Calculations on the reaction Pt(CH3)2(CO)2* → Pt(CH3)2(CO)* + CO* on Si-terminated PtSi(011) (axes b < a < c) precovered with 17.7 Pt per nm² (1.58 nm² cell) with harmonic transition-state theory on r²SCAN+rVV10//rev-vdW-DF2 (remark: the same calculation in rev-vdW-DF2 missed its lab check on clean surfaces' barriers; an adsorbed state may be short-lived; it may split as it lands; may be too fast, as any rise to the separated fragments isn't counted) yield a log10 of the forward rate constant in s⁻¹ (200 °C) of 11.9, a log10 of the forward rate constant in s⁻¹ (300 °C) of 12.1 and a log10 of the forward rate constant in s⁻¹ (400 °C) of 12.2.

With harmonic transition-state theory on optB88-vdW//rev-vdW-DF2, we obtain for Hf(CH₃O)(CH₃)* → Hf(CH₃O)* + CH₃* on Hf/N-terminated HfN(100) (remark: the same calculation in rev-vdW-DF2 missed its lab check on barriers) a log10 of the forward rate constant in s⁻¹ (200 °C) of -2.3, a log10 of the forward rate constant in s⁻¹ (300 °C) of 0.3, a log10 of the forward rate constant in s⁻¹ (400 °C) of 2.2 and a log10 of the backward rate constant in s⁻¹ (300 °C, per site at unit coverages) of 7.7.

With harmonic transition-state theory on rev-vdW-DF2, we obtain for the reaction MoH2(EtCp)2* → MoH2(EtCp)* + (EtCp)* on Mo(110) (remark: this method missed its lab check on barriers; an adsorbate's ring lies on the surface, and has nearly left its metal; it probably has a faster way to split) a log10 of the forward rate constant in s⁻¹ (200 °C) of 8.8, a log10 of the forward rate constant in s⁻¹ (300 °C) of 9.5 and a log10 of the forward rate constant in s⁻¹ (400 °C) of 10.0.

With harmonic transition-state theory on r²SCAN+rVV10//rev-vdW-DF2, we obtain for the reaction Ir(CH2CHCHCH2)(Cp)* → Ir(CH2CHCCH2)(Cp)* + H* on Ir(111) precovered with 5.6 NH per nm² (1.61 nm² cell) (remark: the same calculation in rev-vdW-DF2 missed its lab check on clean surfaces' barriers; the layer rearranges into a lower form than its reference; the layer has a lower arrangement that the search missed; counts from the reactant's rearranged layer; the top may be too high, as its layer is in a higher form than the reactant's; the search may have missed a lower arrangement of the layer; may be too fast, as any rise to the separated fragments isn't counted) a log10 of the forward rate constant in s⁻¹ (200 °C) of 3.6, a log10 of the forward rate constant in s⁻¹ (300 °C) of 5.1 and a log10 of the forward rate constant in s⁻¹ (400 °C) of 6.2.

With harmonic transition-state theory on rev-vdW-DF2, we obtain for the reaction CCCCC* → CCC* + C2* on Al/Cu-terminated θ-CuAl2(101) (remark: this method missed its lab check on barriers; the surface itself rearranges) a log10 of the forward rate constant in s⁻¹ (200 °C) of -3.9, a log10 of the forward rate constant in s⁻¹ (300 °C) of -1.0, a log10 of the forward rate constant in s⁻¹ (400 °C) of 1.1 and a log10 of the backward rate constant in s⁻¹ (300 °C, per site at unit coverages) of 1.5.

With harmonic transition-state theory on optB88-vdW//rev-vdW-DF2, we obtain for SiH₃N(CH₃)₂(ads) → SiH₂N(CH₃)₂(ads) + H(ads) on Mo₃Si(110) (Si termination, F precoverage 14.8 nm⁻²) (cell cross-section 1.35 nm^2) (remark: the same calculation in rev-vdW-DF2 missed its lab check on clean surfaces' barriers; the surface itself rearranges; the layer rearranges into a lower form than its reference; an adsorbed state may be short-lived; it may split as it lands; counts from the reactant's rearranged layer; the top may be too high, as its layer is in a higher form than the reactant's; may include a further rebuilding of the surface; the saddle is mainly another motion than the bond's breaking; may be too fast, as any rise to the separated fragments isn't counted) a log10 of the forward rate constant in s⁻¹ (200 °C) of 1.6, a log10 of the forward rate constant in s⁻¹ (300 °C) of 3.5 and a log10 of the forward rate constant in s⁻¹ (400 °C) of 4.7.

Calculations on the reaction Co(Me-amd)2* → Co(CH3NC(CH3)NCH2)(Me-amd)* + H* on Co/Si-terminated CoSi(100) precovered with 5.1 CH3 per nm² (1.56 nm² cell, Me-amd: N,N'-dimethylacetamidinate) with harmonic transition-state theory on RPBE//rev-vdW-DF2 (remark: may be too fast, as any rise to the separated fragments isn't counted; the reactant is unbound in this method, so this means little) yield a log10 of the forward rate constant in s⁻¹ (200 °C) of -1.1, a log10 of the forward rate constant in s⁻¹ (300 °C) of 1.3 and a log10 of the forward rate constant in s⁻¹ (400 °C) of 3.0.

With harmonic transition-state theory on r²SCAN+rVV10//rev-vdW-DF2, we obtain for the reaction Rh(cyclo[CH2CH2CHCHCH2CHCHCH])(EtCp)* → Rh(EtCp)* + cyclo[CH2CH2CHCHCH2CHCHCH]* on Rh(111) (remark: the same calculation in rev-vdW-DF2 missed its lab check on barriers; an adsorbate's ring lies on the surface, and has nearly left its metal; DFT didn't follow the whole path; the slab's lower magnetic state isn't used) a log10 of the forward rate constant in s⁻¹ (200 °C) of 1.8, a log10 of the forward rate constant in s⁻¹ (300 °C) of 3.7 and a log10 of the forward rate constant in s⁻¹ (400 °C) of 5.1.

Calculations on AlH(CH₃)* → AlH* + CH₃* on aluminum-terminated D0₂₃-phase ZrAl₃(110) with harmonic transition-state theory on r²SCAN+rVV10//rev-vdW-DF2 (remark: the same calculation in rev-vdW-DF2 missed its lab check on barriers) yield a log10 of the forward rate constant in s⁻¹ (200 °C) of 6.1, a log10 of the forward rate constant in s⁻¹ (300 °C) of 7.2, a log10 of the forward rate constant in s⁻¹ (400 °C) of 8.0 and a log10 of the backward rate constant in s⁻¹ (300 °C, per site at unit coverages) of 10.3.

Calculations on COOH* → CO* + OH* on Al/Ru-terminated RuAl(110) with harmonic transition-state theory on rev-vdW-DF2 (remark: this method missed its lab check on barriers; the saddle is mainly another motion than the bond's breaking) yield a log10 of the forward rate constant in s⁻¹ (200 °C) of 8.5, a log10 of the forward rate constant in s⁻¹ (300 °C) of 9.2, a log10 of the forward rate constant in s⁻¹ (400 °C) of 9.7 and a log10 of the backward rate constant in s⁻¹ (300 °C, per site at unit coverages) of -3.5.

With harmonic transition-state theory on RPBE//rev-vdW-DF2, we obtain for the reaction Ni(iPr-amd)2* → Ni(iPr-amd)* + iPr-amd* on Al/Ni-terminated NiAl(110) precovered with 3.0 C2H5 per nm² (1.64 nm² cell, iPr-amd: N,N'-diisopropylacetamidinate) (remark: the surface itself rearranges; DFT didn't follow the whole path; may be too fast, as any rise to the separated fragments isn't counted; the reactant is unbound in this method, so this means little) a log10 of the forward rate constant in s⁻¹ (200 °C) of 10.5, a log10 of the forward rate constant in s⁻¹ (300 °C) of 10.9 and a log10 of the forward rate constant in s⁻¹ (400 °C) of 11.3.

Calculations on the HCl* to Cl* + H* step over Si-terminated CoSi₂(111) pre-covered by N at 5.4 per nm² (cell cross-section 1.12 nm^2) with harmonic transition-state theory on RPBE//rev-vdW-DF2 (remark: the surface itself rearranges; the layer rearranges into a lower form than its reference; an adsorbed state may be short-lived; only a state on top of the layer, and a chemisorbed one may have been missed; counts from the reactant's rearranged layer; may include a further rebuilding of the surface; the layer is metastable) yield a log10 of the forward rate constant in s⁻¹ (200 °C) of 9.3, a log10 of the forward rate constant in s⁻¹ (300 °C) of 9.8 and a log10 of the forward rate constant in s⁻¹ (400 °C) of 10.1.

Calculations on the reaction Ti(CH3)Cl2* → Ti(CH3)Cl* + Cl* on N/Ti-terminated TiN(100) with harmonic transition-state theory on r²SCAN+rVV10//rev-vdW-DF2 (remark: the same calculation in rev-vdW-DF2 missed its lab check on barriers) yield a log10 of the forward rate constant in s⁻¹ (200 °C) of 2.7, a log10 of the forward rate constant in s⁻¹ (300 °C) of 4.3, a log10 of the forward rate constant in s⁻¹ (400 °C) of 5.5 and a log10 of the backward rate constant in s⁻¹ (300 °C, per site at unit coverages) of 9.1.

With harmonic transition-state theory on r²SCAN+rVV10//rev-vdW-DF2, we obtain for the elementary step *N₂H₄ → 2 *NH₂ on Ru(10-15) in the presence of 8.9 preadsorbed NH species per nm² (cell cross-section 1.35 nm^2) (remark: the same calculation in rev-vdW-DF2 missed its lab check on clean surfaces' barriers; the layer rearranges into a higher form than its reference, and a lower one may exist) a log10 of the forward rate constant in s⁻¹ (200 °C) of 5.8, a log10 of the forward rate constant in s⁻¹ (300 °C) of 7.0, a log10 of the forward rate constant in s⁻¹ (400 °C) of 7.9 and a log10 of the backward rate constant in s⁻¹ (300 °C, per site at unit coverages) of -13.8.

With harmonic transition-state theory on r²SCAN+rVV10//rev-vdW-DF2, we obtain for dissociation of adsorbed CoCl₂ into CoCl* and Cl* on the Al/Co-terminated (110) surface of CoAl at a Cl precoverage of 6.6 nm⁻² (cell cross-section 0.91 nm^2) (remark: the same calculation in rev-vdW-DF2 missed its lab check on clean surfaces' barriers; the energy of spin polarization is rev-vdW-DF2's; the saddle has no imaginary mode on a rigid slab; the slab's lower magnetic state isn't used; may be off by tenths of an eV, from the treatment of spin) a log10 of the forward rate constant in s⁻¹ (200 °C) of 5.4, a log10 of the forward rate constant in s⁻¹ (300 °C) of 6.7, a log10 of the forward rate constant in s⁻¹ (400 °C) of 7.5 and a log10 of the backward rate constant in s⁻¹ (300 °C, per site at unit coverages) of 10.1.

Calculations on PtF₆* + H* -> PtF₅* + HF* on Pt (111) with harmonic transition-state theory on r²SCAN+rVV10//rev-vdW-DF2 (remark: the same calculation in rev-vdW-DF2 missed its lab check on barriers; the path may rise further; only an estimate, as no saddle converged) yield a log10 of the forward rate constant in s⁻¹ (200 °C, per site at unit coverages) of 6.7, a log10 of the forward rate constant in s⁻¹ (300 °C, per site at unit coverages) of 7.8, a log10 of the forward rate constant in s⁻¹ (400 °C, per site at unit coverages) of 8.6 and a log10 of the backward rate constant in s⁻¹ (300 °C, per site at unit coverages) of 0.1.

Calculations on Ta(NH₃)I₅* dissociation into TaI₅* + NH₃* on the nitrogen-terminated (10-11) surface of ε-TaN with harmonic transition-state theory on r²SCAN+rVV10//rev-vdW-DF2 (remark: the same calculation in rev-vdW-DF2 missed its lab check on barriers; the path may rise further; only an estimate, as no saddle converged; a reactant or product has no intact minimum; further bonds break past the saddle) yield a log10 of the forward rate constant in s⁻¹ (200 °C) of 12.6, a log10 of the forward rate constant in s⁻¹ (300 °C) of 12.6 and a log10 of the forward rate constant in s⁻¹ (400 °C) of 12.7.

With harmonic transition-state theory on r²SCAN+rVV10//rev-vdW-DF2, we obtain for the reaction cyclo[C(CH₃)CH₂CH₂CH₂CH]* → cyclo[C(CH₃)CH₂CH₂CHCH]* + H* on Si-terminated ZrSi₂(021) (axes c < a < b) (remark: the same calculation in rev-vdW-DF2 missed its lab check on barriers) a log10 of the forward rate constant in s⁻¹ (200 °C) of 3.0, a log10 of the forward rate constant in s⁻¹ (300 °C) of 4.8, a log10 of the forward rate constant in s⁻¹ (400 °C) of 6.0, a log10 of the backward rate constant in s⁻¹ (300 °C, per site at unit coverages) of 1.6 and a log10 of the reaction probability per collision from the gas (300 °C) of -2.8.